Simulation summary

Calculations on SnIn4S7 (P-3m1) with LDA yield a calculated band gap of 0.00 eV.

Calculations on AuPtY2 (P4/mmm, no. 123) (using the Ca2PtAu cell parameters) with r2SCAN yield a calculated band gap of 0.00 eV.

Calculations on PbBr3 (C2/m, no. 12) (applied [100]–[010] shear of +2.25%) with HSE06 yield a calculated smallest direct gap of 2.890 eV.

Calculations on K2V2Br5Cl (Amm2) (on the lattice of Rb2V2Br5Cl) with PBEsol (remark: without LO-TO splitting) yield a highest zone-center phonon of 304 cm-1.

With r2SCAN, we obtain for Fe3WSi2 (P4/mmm, no. 123) (uniaxially strained by +1.5% along [100]) a lattice constant c of 8.927 Å, a density of 10.13 g/cm³, a mean distance to the nearest neighbour of 2.389 Å, a shortest distance from Fe to its first shell of neighbours of 2.333 Å, a longest distance from Fe to its first shell of neighbours of 2.758 Å and a mean transverse strain of -0.362 %.

With SCAN, we obtain for TaO (tantalum(II) oxide) (R-3m, no. 166) (at 16 gigapascals) a density of states within about 0.2 eV of the Fermi level of 0.374 states/eV per atom and a mean Fermi velocity of 8.691 10⁵ m/s.

With r²SCAN+D3(BJ), we obtain for SnKFI2 (P2_1/m, no. 11) (-3% (001) biaxial strain) a lowest optical phonon at the zone centre (negative if imaginary) of 37.54 cm⁻¹.

Calculations on PdPt6Ti (P4/mmm, no. 123) with r²SCAN+SOC yield a volume of 15.1 Å³/atom.

Calculations on In5Cu (P4/mmm, no. 123) (using the AuIn5 cell parameters) with PET-OMat-S (machine-learned potential) (remark: without LO-TO splitting) yield a highest zone-center phonon of 94 cm-1.

Calculations on Ni2Co5Mn (I4/mmm, no. 139) with r2SCAN yield a lowest optical phonon at the zone centre (negative if imaginary) of 124.3 cm⁻¹.

Calculations on MgHfN2 (I41/amd) (+1.2% uniaxial strain along [100]) with WC yield a calculated smallest direct gap of 0.660 eV.

With PBEsol, we obtain for AlIrOsHf (F-43m, no. 216) a lowest optical phonon at the zone centre (negative if imaginary) of 175.1 cm⁻¹, a mean lattice thermal conductivity at 300 K of 23.60 W/(m K) and a mean lattice thermal conductivity at 300 K with a single isotope of each element of 24.07 W/(m K).

Calculations on Zr3La (Pmm2, no. 25) with r2SCAN (remark: doubtful) yield a resistivity at 300 K of 125.8 μΩ cm.

Calculations on V2Sc2O7 (C2/m, no. 12) with HISS yield a calculated band gap of 1.63 eV.

With optPBE-vdW, we obtain for tetragonal BaPbO3 (I4/mcm) (remark: doubtful: the gap is so narrow that the bands may be crossed or inverted) a calculated band gap of 0.03 eV.

With r²SCAN+rVV10, we obtain for CuAuCs4As2 (C2/m, no. 12) a hole mass (harmonic mean over directions) of 0.992 m_e.

With r²SCAN+rVV10, we obtain for CdZn3SeTe3 (Pmm2) a formation energy of -0.58 eV/atom.

With r2SCAN, we obtain for cubic trihafnium tetranitride (I-43d, no. 220) (remark: without LO-TO splitting) a highest zone-center phonon of 703 cm-1.

Calculations on ordered Sn0.125Ge0.75Si0.125 (P3m1, no. 156) with optB88-vdW yield a volume of 25.3 Å³/atom.

Calculations on ScFrO2 (I-42d, no. 122) with HSE06 yield a lowest optical phonon at the zone centre (negative if imaginary) of 40.38 cm⁻¹.

With PET-MAD-S 1.6 (machine-learned potential), we obtain for InGa2AlAs4 (R3m) (remark: without LO-TO splitting) a highest zone-center phonon of 370 cm-1.

With r2SCAN, we obtain for ordered Sn1.5Ge1.5N4 (R-3m, no. 166) (remark: doubtful: two programs disagree under PBEsol) a formation energy of 0.07 eV/atom.

With HSE06, we obtain for ordered In0.25Ga0.75P0.5Sb0.5 (P-4m2, no. 115) a lowest optical phonon at the zone centre (negative if imaginary) of 53.88 cm⁻¹.

With PBEsol, we obtain for KAg2SbSe4 (I-42m) (-0.5% biaxial strain in the (100) plane) (remark: without LO-TO splitting) a highest zone-center phonon of 240 cm-1.